First-principles data

DFT-PBEsol gives Ga5P3As2 (R3m) a c13 of 36.90 GPa, a c33 of 162.3 GPa, a c44 of 43.40 GPa, a Poisson's ratio (Voigt–Reuss–Hill average) of 0.242, a calculated Vickers hardness (empirical relation) of 7.419 GPa and a longitudinal sound velocity v_l (polycrystalline) of 5.565 km s⁻¹. DFT-PBE gives CSi6Sn (Pm, #6) a density of electronic states g(E) within roughly 0.4 eV on either side of the Fermi level of 0.160 states/eV per atom and an energy of mixing ΔE_mix (reference states: SnSi3 and CSi3, both in space group P3m1) of 23.45 meV/atom.